{"formula": "an isolated pair of neutral Au and Hg atoms", "case": "lowest electronic state found, head-on collision, by centre-of-mass energy", "xc": "scalar-relativistic CCSD(T)", "remark": "not checked against measurements", "minimum internuclear distance at a collision energy of 1 eV [Å]": 2.190, "minimum internuclear distance at a collision energy of 3 eV [Å]": 2.047, "minimum internuclear distance at a collision energy of 10 eV [Å]": 1.831, "minimum internuclear distance at a collision energy of 30 eV [Å]": 1.597, "minimum internuclear distance at a collision energy of 100 eV [Å]": 1.315, "minimum internuclear distance at a collision energy of 300 eV [Å]": 1.055}
{"formula": "an isolated pair of neutral Mn and Zr atoms", "case": "lowest electronic state found, head-on collision, by centre-of-mass energy", "xc": "scalar-relativistic ωB97M-V", "remark": "not checked against measurements", "minimum internuclear distance at a collision energy of 1 eV [Å]": 1.768, "minimum internuclear distance at a collision energy of 3 eV [Å]": 1.599, "minimum internuclear distance at a collision energy of 10 eV [Å]": 1.400, "minimum internuclear distance at a collision energy of 30 eV [Å]": 1.217, "minimum internuclear distance at a collision energy of 100 eV [Å]": 0.995, "minimum internuclear distance at a collision energy of 300 eV [Å]": 0.797}
{"formula": "isolated neutral S–Ar atom pair", "case": "head-on approach along the lowest potential curve found, at the stated c.m. energy", "xc": "scalar-relativistic PBE0", "remark": "not checked against measurements", "minimum internuclear distance at a collision energy of 1000 eV [Å]": 0.4396, "minimum internuclear distance at a collision energy of 3000 eV [Å]": 0.2778}
{"formula": "isolated neutral Ni–Os atom pair", "case": "head-on approach along the lowest potential curve found, at the stated c.m. energy", "xc": "scalar-relativistic PBE0", "remark": "not checked against measurements", "minimum internuclear distance at a collision energy of 300 eV [Å]": 0.857, "minimum internuclear distance at a collision energy of 1000 eV [Å]": 0.649, "minimum internuclear distance at a collision energy of 3000 eV [Å]": 0.4753}
{"formula": "an isolated pair of neutral K and Hf atoms", "case": "lowest electronic state found, head-on collision, by centre-of-mass energy", "xc": "scalar-relativistic Hartree-Fock", "remark": "not checked against measurements", "minimum internuclear distance at a collision energy of 300 eV [Å]": 0.841, "minimum internuclear distance at a collision energy of 1000 eV [Å]": 0.599, "minimum internuclear distance at a collision energy of 3000 eV [Å]": 0.4263}
{"formula": "isolated neutral C–Pd atom pair", "case": "head-on approach along the lowest potential curve found, at the stated c.m. energy", "xc": "scalar-relativistic r2SCAN", "remark": "not checked against measurements", "minimum internuclear distance at a collision energy of 1 eV [Å]": 1.314, "minimum internuclear distance at a collision energy of 3 eV [Å]": 1.263, "minimum internuclear distance at a collision energy of 10 eV [Å]": 1.151, "minimum internuclear distance at a collision energy of 30 eV [Å]": 0.995, "minimum internuclear distance at a collision energy of 100 eV [Å]": 0.797, "minimum internuclear distance at a collision energy of 300 eV [Å]": 0.614}
{"formula": "isolated neutral V–Co atom pair", "case": "head-on approach along the lowest potential curve found, at the stated c.m. energy", "xc": "scalar-relativistic MP2", "remark": "not checked against measurements; less sure, as one determinant describes the pair poorly; far from CCSD(T), as second order isn't enough", "minimum internuclear distance at a collision energy of 1 eV [Å]": 1.308, "minimum internuclear distance at a collision energy of 3 eV [Å]": 1.277}
{"formula": "an isolated pair of neutral Mn and Te atoms", "case": "lowest electronic state found, head-on collision, by centre-of-mass energy", "xc": "scalar-relativistic LDA", "remark": "not checked against measurements", "minimum internuclear distance at a collision energy of 1000 eV [Å]": 0.615, "minimum internuclear distance at a collision energy of 3000 eV [Å]": 0.4393}
{"formula": "an isolated pair of neutral Mg and Mo atoms", "case": "lowest electronic state found, head-on collision, by centre-of-mass energy", "xc": "scalar-relativistic LDA", "remark": "not checked against measurements", "minimum internuclear distance at a collision energy of 1000 eV [Å]": 0.500, "minimum internuclear distance at a collision energy of 3000 eV [Å]": 0.3293}
{"formula": "isolated neutral Ti–Tl atom pair", "case": "head-on approach along the lowest potential curve found, at the stated c.m. energy", "xc": "scalar-relativistic LDA", "remark": "not checked against measurements", "minimum internuclear distance at a collision energy of 300 eV [Å]": 0.882, "minimum internuclear distance at a collision energy of 1000 eV [Å]": 0.647, "minimum internuclear distance at a collision energy of 3000 eV [Å]": 0.461}
{"formula": "an isolated pair of neutral P and Kr atoms", "case": "lowest electronic state found, head-on collision, by centre-of-mass energy", "xc": "scalar-relativistic ωB97M-V", "remark": "not checked against measurements", "minimum internuclear distance at a collision energy of 1 eV [Å]": 2.559, "minimum internuclear distance at a collision energy of 3 eV [Å]": 1.982, "minimum internuclear distance at a collision energy of 10 eV [Å]": 1.618, "minimum internuclear distance at a collision energy of 30 eV [Å]": 1.337, "minimum internuclear distance at a collision energy of 100 eV [Å]": 1.033, "minimum internuclear distance at a collision energy of 300 eV [Å]": 0.751}
{"formula": "an isolated pair of neutral Al and Ar atoms", "case": "lowest electronic state found, head-on collision, by centre-of-mass energy", "xc": "scalar-relativistic MP2", "remark": "not checked against measurements", "minimum internuclear distance at a collision energy of 1000 eV [Å]": 0.4201}
{"formula": "isolated neutral F–Hg atom pair", "case": "head-on approach along the lowest potential curve found, at the stated c.m. energy", "xc": "scalar-relativistic ωB97M-V", "remark": "not checked against measurements", "minimum internuclear distance at a collision energy of 1 eV [Å]": 1.633, "minimum internuclear distance at a collision energy of 3 eV [Å]": 1.548, "minimum internuclear distance at a collision energy of 10 eV [Å]": 1.392, "minimum internuclear distance at a collision energy of 30 eV [Å]": 1.202, "minimum internuclear distance at a collision energy of 100 eV [Å]": 0.957, "minimum internuclear distance at a collision energy of 300 eV [Å]": 0.732}
{"formula": "isolated neutral N–Zr atom pair", "case": "head-on approach along the lowest potential curve found, at the stated c.m. energy", "xc": "scalar-relativistic Hartree-Fock", "remark": "not checked against measurements", "minimum internuclear distance at a collision energy of 1 eV [Å]": 1.396, "minimum internuclear distance at a collision energy of 3 eV [Å]": 1.331, "minimum internuclear distance at a collision energy of 10 eV [Å]": 1.202, "minimum internuclear distance at a collision energy of 30 eV [Å]": 1.039, "minimum internuclear distance at a collision energy of 100 eV [Å]": 0.832, "minimum internuclear distance at a collision energy of 300 eV [Å]": 0.629}
{"formula": "isolated neutral Ag–W atom pair", "case": "head-on approach along the lowest potential curve found, at the stated c.m. energy", "xc": "scalar-relativistic r2SCAN", "remark": "not checked against measurements; lacks spin-orbit coupling, which matters here", "minimum internuclear distance at a collision energy of 1 eV [Å]": 2.036, "minimum internuclear distance at a collision energy of 3 eV [Å]": 1.914, "minimum internuclear distance at a collision energy of 10 eV [Å]": 1.705, "minimum internuclear distance at a collision energy of 30 eV [Å]": 1.470, "minimum internuclear distance at a collision energy of 100 eV [Å]": 1.198}
{"formula": "isolated neutral Ca–Ba atom pair", "case": "head-on approach along the lowest potential curve found, at the stated c.m. energy", "xc": "scalar-relativistic LDA", "remark": "not checked against measurements", "minimum internuclear distance at a collision energy of 3000 eV [Å]": 0.4211}
{"formula": "isolated neutral B–Mo atom pair", "case": "head-on approach along the lowest potential curve found, at the stated c.m. energy", "xc": "scalar-relativistic CCSD(T)", "remark": "not checked against measurements", "minimum internuclear distance at a collision energy of 1 eV [Å]": 1.427, "minimum internuclear distance at a collision energy of 3 eV [Å]": 1.353, "minimum internuclear distance at a collision energy of 10 eV [Å]": 1.209, "minimum internuclear distance at a collision energy of 30 eV [Å]": 1.020, "minimum internuclear distance at a collision energy of 100 eV [Å]": 0.792, "minimum internuclear distance at a collision energy of 300 eV [Å]": 0.579}
{"formula": "an isolated pair of neutral Cu and Ta atoms", "case": "lowest electronic state found, head-on collision, by centre-of-mass energy", "xc": "scalar-relativistic MP2", "remark": "not checked against measurements", "minimum internuclear distance at a collision energy of 300 eV [Å]": 0.855}
{"formula": "isolated neutral Ca–Ge atom pair", "case": "head-on approach along the lowest potential curve found, at the stated c.m. energy", "xc": "scalar-relativistic r2SCAN", "remark": "not checked against measurements", "minimum internuclear distance at a collision energy of 1 eV [Å]": 2.021, "minimum internuclear distance at a collision energy of 3 eV [Å]": 1.844, "minimum internuclear distance at a collision energy of 10 eV [Å]": 1.564, "minimum internuclear distance at a collision energy of 30 eV [Å]": 1.297, "minimum internuclear distance at a collision energy of 100 eV [Å]": 1.012, "minimum internuclear distance at a collision energy of 300 eV [Å]": 0.750}
{"formula": "an isolated pair of neutral Rh and Cd atoms", "case": "lowest electronic state found, head-on collision, by centre-of-mass energy", "xc": "scalar-relativistic ωB97M-V", "remark": "not checked against measurements", "minimum internuclear distance at a collision energy of 1000 eV [Å]": 0.702, "minimum internuclear distance at a collision energy of 3000 eV [Å]": 0.505}
{"formula": "an isolated pair of neutral Cl and Ga atoms", "case": "lowest electronic state found, head-on collision, by centre-of-mass energy", "xc": "scalar-relativistic PBE0", "remark": "not checked against measurements", "minimum internuclear distance at a collision energy of 1000 eV [Å]": 0.505, "minimum internuclear distance at a collision energy of 3000 eV [Å]": 0.3344}
{"formula": "isolated neutral O–Na atom pair", "case": "head-on approach along the lowest potential curve found, at the stated c.m. energy", "xc": "scalar-relativistic CCSD(T)", "remark": "not checked against measurements", "minimum internuclear distance at a collision energy of 1 eV [Å]": 1.423, "minimum internuclear distance at a collision energy of 3 eV [Å]": 1.340, "minimum internuclear distance at a collision energy of 30 eV [Å]": 0.908, "minimum internuclear distance at a collision energy of 100 eV [Å]": 0.649, "minimum internuclear distance at a collision energy of 300 eV [Å]": 0.4652, "minimum internuclear distance at a collision energy of 1000 eV [Å]": 0.2926}
{"formula": "isolated neutral Mn–Re atom pair", "case": "head-on approach along the lowest potential curve found, at the stated c.m. energy", "xc": "scalar-relativistic ωB97M-V", "remark": "not checked against measurements", "minimum internuclear distance at a collision energy of 300 eV [Å]": 0.843, "minimum internuclear distance at a collision energy of 1000 eV [Å]": 0.637, "minimum internuclear distance at a collision energy of 3000 eV [Å]": 0.4608}
{"formula": "an isolated pair of neutral As and Kr atoms", "case": "lowest electronic state found, head-on collision, by centre-of-mass energy", "xc": "scalar-relativistic Hartree-Fock", "remark": "not checked against measurements", "minimum internuclear distance at a collision energy of 1 eV [Å]": 2.771, "minimum internuclear distance at a collision energy of 3 eV [Å]": 2.324, "minimum internuclear distance at a collision energy of 10 eV [Å]": 1.765, "minimum internuclear distance at a collision energy of 30 eV [Å]": 1.437, "minimum internuclear distance at a collision energy of 100 eV [Å]": 1.110, "minimum internuclear distance at a collision energy of 300 eV [Å]": 0.839}